formula, system, theory, remark, energy of the heaped or upright form less the flat-lying form [eV]
gold cluster (n = 6) on a graphene support, unreacted with the surface, PBEsol, the same calculation in r2SCAN+rVV10 missed its lab check, -0.13
silver cluster (n = 2) on a bare alpha-phase Al2O3(0001) substrate, unreacted with the surface, rev-vdW-DF2, the same calculation in r2SCAN+rVV10 missed its lab check; the flat form isn't level, 0.59
"Fe_5/TiN(111)-Ti (clean surface, Ti-terminated)", unreacted with the surface, PBEsol, the same calculation in r2SCAN+rVV10 missed its lab check; the slab's magnetism may be an artefact; its magnetic state differs between methods, 1.31
cluster of 6 In atoms on the 2×1-reconstructed Si(100) surface with one H adsorbed on each dimer atom, unreacted with the surface, r2SCAN+rVV10, "this method missed its lab check; a larger cell may hold a lower, longer shape; rests on an intact structure that is metastable against reacting with the surface; the flat form isn't level", -0.88
adsorbed Ir 4-mer on clean rutile-type TiO2(110), unreacted with the surface, rev-vdW-DF2, the same calculation in r2SCAN+rVV10 missed its lab check; depends on the slab's thickness, 0.17
3-atom silver cluster on the (111) surface of copper, unreacted with the surface, RPBE, the same calculation in r2SCAN+rVV10 missed its lab check, 0.50
a 4-atom Cu cluster on monolayer MoTe2, unreacted with the surface, PBEsol, the same calculation in r2SCAN+rVV10 missed its lab check, -0.10
Al_5 on single-layer WS2, unreacted with the surface, rev-vdW-DF2, "the same calculation in r2SCAN+rVV10 missed its lab check; a larger cell may hold a lower, longer shape", -0.02
Al4 cluster on freestanding monolayer MoS2 with one in 16 top S atoms missing, unreacted with the surface, RPA@PBEsol//r2SCAN+rVV10, the flat form isn't level; not checked against measurements; its convergence wasn't tested, -0.33
adsorbed iridium cluster of 6 atoms on clean MgO(100), unreacted with the surface, rev-vdW-DF2, the same calculation in r2SCAN+rVV10 missed its lab check, -1.89
Ir_4 on single-layer WSe2, unreacted with the surface, HSE06+D3(BJ)//r2SCAN+rVV10, the same calculation in r2SCAN+rVV10 missed its lab check, -0.80
Au_5/h-BN monolayer, unreacted with the surface, rev-vdW-DF2, the same calculation in r2SCAN+rVV10 missed its lab check, 0.08
adsorbed molybdenum cluster of 4 atoms on clean NiAl(110), unreacted with the surface, r2SCAN+rVV10, this method missed its lab check, 1.77
a 2-atom Ru cluster on monolayer MoSe2, unreacted with the surface, HSE06+D3(BJ)//r2SCAN+rVV10, the same calculation in r2SCAN+rVV10 missed its lab check; rests on an intact structure that is metastable against reacting with the surface; the flat form isn't level, 0.58
2-atom Al cluster on a θ-TaN(0001) slab whose next N plane is replaced entirely by NH, unreacted with the surface, RPBE, the same calculation in r2SCAN+rVV10 missed its lab check; an idealized termination, 0.67
Mo_5 cluster on Ru(0001) with a 1/4 ML (2×2) O overlayer in hcp hollow sites, unreacted with the surface, PBEsol, "the same calculation in r2SCAN+rVV10 missed its lab check; a larger cell may hold a lower, longer shape; rests on an intact structure that is metastable against reacting with the surface; the flat form may be barely stable, or a saddle", -1.00
6-atom gold cluster on the (110) surface of tungsten, unreacted with the surface, PBEsol, "the same calculation in r2SCAN+rVV10 missed its lab check; a larger cell may hold a lower, longer shape", 0.83
ruthenium cluster (n = 5) on a bare alpha-phase MoO3(010) substrate, unreacted with the surface, PBEsol, the same calculation in r2SCAN+rVV10 missed its lab check; may include a change of the surface itself; an atom lies within the surface, 0.86
a 6-atom Cu cluster on bare TiC(100), unreacted with the surface, r2SCAN+rVV10, this method missed its lab check, 0.23
W_n cluster (n = 2) adsorbed on a 1T-phase HfS2 monolayer, unreacted with the surface, PBEsol, the same calculation in r2SCAN+rVV10 missed its lab check; rests on an intact structure that is metastable against reacting with the surface, 1.06
"a 4-atom Cu cluster on bare CoSi2(111), ending in a Si-Co-Si trilayer", unreacted with the surface, RPBE, the same calculation in r2SCAN+rVV10 missed its lab check; the flat form isn't level, 1.40
2-atom Cu cluster on α-SiO2(101) (cristobalite) with a surface Cl density of 4.9 nm⁻², unreacted with the surface, PBEsol, the same calculation in r2SCAN+rVV10 missed its lab check, 0.37
3-atom indium cluster on the (111) surface of aluminum, unreacted with the surface, RPBE, the same calculation in r2SCAN+rVV10 missed its lab check, 0.63
"Cu_6/WC(0001)-W (clean surface, W-terminated)", unreacted with the surface, r2SCAN+rVV10, "this method missed its lab check; a larger cell may hold a lower, longer shape", 0.80
a 5-atom Cu cluster on Ti(0001), unreacted with the surface, PBEsol, "the same calculation in r2SCAN+rVV10 missed its lab check; a larger cell may hold a lower, longer shape; the program warned about an electronic state; the slab's magnetism may be an artefact", 1.28
"cluster of 2 Pt atoms on pristine, unpassivated wurtzite ZnO(10-10)", unreacted with the surface, r2SCAN+rVV10, this method missed its lab check, 1.06
Ru_4 cluster on β-Si3N4(10-10) with 4.5 NH2 and 4.5 NH groups per nm², unreacted with the surface, HSE06+D3(BJ)//r2SCAN+rVV10, the same calculation in r2SCAN+rVV10 missed its lab check; may include a change of the surface itself, -0.33
4-atom Cu cluster on bare hexagonal La2O3(0001), unreacted with the surface, r2SCAN+rVV10, this method missed its lab check, 0.34
supported Mn_5 cluster on bare m-HfO2(-111), unreacted with the surface, r2SCAN+rVV10, this method missed its lab check; its magnetic state differs between methods, 0.04
a 4-atom Mo cluster on bare β-Mo2N(001), unreacted with the surface, PBEsol, the same calculation in r2SCAN+rVV10 missed its lab check, 1.90
a 5-atom Pt cluster on Pt(111), unreacted with the surface, RPBE, the same calculation in r2SCAN+rVV10 missed its lab check, 0.41
5-atom palladium cluster on the (110) surface of tantalum, unreacted with the surface, r2SCAN+rVV10, this method missed its lab check, 2.64